DFT results

chalcopyrite lithium indium telluride (I-42d) / r²SCAN0 / computed least direct gap: 3.23 eV [experiment: band gap 1.46 eV (chalcopyrite)]
Pd2Al (Pnma) / BLYP / energy of formation: -0.82 eV per atom
thallium selenoiodide (Tl6SeI4) (P4/mnc) / BLYP (remark: it relaxed far from the starting structure) / computed band gap: 1.92 eV [experiment: band gap 1.86 eV (single crystal, indirect)]
La3CuGeSe7 (P63) / revPBE+D3 / energy of formation: -1.44 eV per atom